DFT results

SG4 run on Sr2ZrSnO6 [P21/c], (010) surface, 11.5 Å film (remark: doubtful: it includes the strain energy of another functional's geometry) finished: γ_surf = 1.3 J/m²
r2SCAN run on Rh8Co [No. 139], (110) facet, 11.3-Å-thick slab (remark: not the ground state) finished: γ_surf = 2.4 J/m²
PBEsol run on lithium niobite (LiNbO2) [No. 160], (11-20) facet, 7.2-Å-thick slab finished: γ_surf = 2.5 J/m²
PBEsol run on Pb4CdS5 [No. 71], (100) facet, 6.1-Å-thick slab finished: γ_surf = 0.6 J/m²
PBEsol run on CsOsNO3 [Pnma], (010) surface, 10.9 Å film finished: γ_surf = 0.1 J/m²
HSE06 run on TiAgAl2 [No. 99], (110) facet, 4.2-Å-thick slab (remark: doubtful: it includes the strain energy of another functional's geometry) finished: γ_surf = 1.3 J/m²
SevenNet-0 (machine-learned potential) run on RbGeSbBr6 [No. 149], (11-20) facet, 7.2-Å-thick slab finished: γ_surf = 0.0 J/m²
SCAN+rVV10 run on PtPd6Au2 [No. 12], (001) facet, 15.8-Å-thick slab (remark: doubtful: it includes the strain energy of another functional's geometry) finished: γ_surf = 1.9 J/m²
SevenNet-l3i5 (machine-learned potential) run on AuBi2Sb [R-3m], (11-20) surface, 10.7 Å film finished: γ_surf = 0.4 J/m²
PBEsol run on ScNbCo2Sb2 [Pmn21], (110) surface, 11.3 Å film finished: γ_surf = 2.1 J/m²
PBEsol run on LaPt4CuGa2 [No. 166], (11-20) facet, 4.2-Å-thick slab finished: γ_surf = 1.4 J/m²
EAM (force field) run on TiNi2Cu [P4/mmm], (110) surface, 8.6 Å film finished: γ_surf = 1.6 J/m²
HSEsol run on TiTa2Ru4Al [No. 123], (110) facet, 4.4-Å-thick slab (remark: doubtful: it includes the strain energy of another functional's geometry) finished: γ_surf = 2.8 J/m²
r2SCAN run on La6GaSb2 [P-62m], (10-10) surface, 14.7 Å film finished: γ_surf = 0.8 J/m²
HSE06 run on clinopyroxene SrCoGe2O6, (001) facet, 5.3-Å-thick slab finished: γ_surf = 1.0 J/m²
PET-OMat-S (machine-learned potential) run on Si2CGe [No. 42], (110) facet, 6.5-Å-thick slab finished: γ_surf = 1.1 J/m²
PBEsol run on Nb4InTe4Se4 [F-43m], (001) surface, 11.0 Å film finished: γ_surf = 0.3 J/m²
EAM (force field) run on AuCu4 [I4/m], (110) surface, 12.4 Å film finished: γ_surf = 1.6 J/m²; vs lab value: Cu0.8Au0.2 (alloy): mean surface energy = 1.16 J/m² (1123 K)
PBEsol+SOC run on D019 Fe3Ga, (10-10) facet, 4.4-Å-thick slab finished: γ_surf = 2.0 J/m²
SOGGA run on TiMnAl2 [No. 123], (110) facet, 3.9-Å-thick slab (remark: doubtful: it includes the strain energy of another functional's geometry) finished: γ_surf = 2.1 J/m²
r²SCAN-L run on La2Rh2Pd [P4/mbm], (100) surface, 11.0 Å film (remark: doubtful: it includes the strain energy of another functional's geometry) finished: γ_surf = 1.0 J/m²
LDA run on Ca2PF [Pmmn], (010) surface, 8.5 Å film finished: γ_surf = 0.9 J/m²
SevenNet-0 (machine-learned potential) run on Ag2HgGeSe4 [No. 121], (100) facet, 8.8-Å-thick slab finished: γ_surf = 0.3 J/m²
PET-OMat-S+D3(BJ) (machine-learned potential) run on Hf2PtNiSi2 [No. 160], (11-20) facet, 8.3-Å-thick slab finished: γ_surf = 2.5 J/m²